First-principles data

Crystal	Space group	System	Theory	Bader charge of one Ga atom 2.5 Å from the defect center [e]	Mean QTAIM charge q(Ga) of 2 atoms 2.6 Å from the centre of the defect [e]	Mean QTAIM charge q(As) of 3 atoms 3.3 Å from the centre of the defect [e]	Bader charge of one Ga atom 3.8 Å from the defect center [e]	Mean QTAIM charge q(Ga) of 3 atoms 4.0 Å from the centre of the defect [e]	Mean QTAIM charge q(As) of 2 atoms 4.2 Å from the centre of the defect [e]
zinc-blende gallium arsenide	F-43m	Ga_As–Mg_Ga, charge state +3	DFT (r2SCAN)	0.30	0.32	-0.85	0.62	0.64	-0.63